Task: estimate the r2SCAN + SOC result for B2 GaRu (space group Pm-3m, no. 221) (remark: not checked against measurements).
Answer: specific Sharvin conductance, (001) plane 1.22 ×10¹⁵ S/m², specific Sharvin conductance, (110) plane 1.27 ×10¹⁵ S/m², specific Sharvin conductance, (111) plane 1.28 ×10¹⁵ S/m² and mean ballistic G/A, averaged over all planes 1.26 ×10¹⁵ S/m²